First-principles data

| Formula | Symmetry | Case | Theory | Remark | Yttrium-89 principal hyperfine coupling closest to zero [MHz] | Intermediate-magnitude principal component of A(⁸⁹Y) [MHz] | Largest-magnitude principal value of the ⁸⁹Y hyperfine tensor [MHz] |
|---|---|---|---|---|---|---|---|
| bixbyite Y₂O₃ | - | pair made of aluminum incorporated on the yttrium sublattice and aluminum incorporated on the yttrium sublattice, charge +1, spin 1/2, on the Y site with 6 O at a mean 2.28 Å and the Y site with 6 O at a mean 2.28 Å, about C1 symmetry, nucleus: Y with 6 O at 2.24 to 2.34 Å, 3.83 Å from the atom with the most spin | HSE06 | a lower, rearranged state exists; the isotropic part lacks core polarization | 0.98 | 1.02 | 1.08 |
| baddeleyite-type HfO₂ | - | pair made of copper at an interstitial site and yttrium incorporated on the hafnium sublattice, charge -1, spin 1/2, about C1 symmetry, nucleus: Y with 7 O at 2.17 to 2.33 Å, part of the defect, 3.39 Å from the atom with the most spin | HSE06 | hardly checked against measurements for such a metal; this charge is never the stable one; the isotropic part lacks core polarization | -0.01 | 0.03 | -0.17 |
| monoclinic ZrO₂ | P2₁/c | pair made of yttrium incorporated on the zirconium sublattice and silicon incorporated on the zirconium sublattice, charge 0, spin 1/2, about C1 symmetry, nucleus: Y with 7 O at 2.14 to 2.39 Å, part of the defect, 4.01 Å from the atom with the most spin | HSE06 | a lower, rearranged state exists; the isotropic part lacks core polarization | 0.11 | 0.18 | 0.24 |
| corundum (Al₂O₃) | - | pair made of yttrium incorporated on the aluminum sublattice and silicon incorporated on the aluminum sublattice, charge 0, spin 1/2, about C3 symmetry, nucleus: Y with 6 O at 2.14 to 2.17 Å, part of the defect, 2.78 Å from the atom with the most spin | HSE06 | this charge is never the stable one; the isotropic part lacks core polarization | -1.46 | -1.46 | -5.45 |